First-principles data

C dangling bond (backed by three Si, a C adatom over a second-layer C) near the interface of SiO2 on the polar faces of 4H-SiC, 0.4 Å into the amorphous SiO2 from interface 1, the Si face, (0001), of 4H-SiC against SiO2
functional: DFT-r2SCAN
remark: one site in one model; the same calculation in HSE06 missed its lab check
spacing of the (q/q−1) and (q+1/q) charge transition levels, U_eff = ε(q/q−1) − ε(q+1/q), at q = 0: 0.84 eV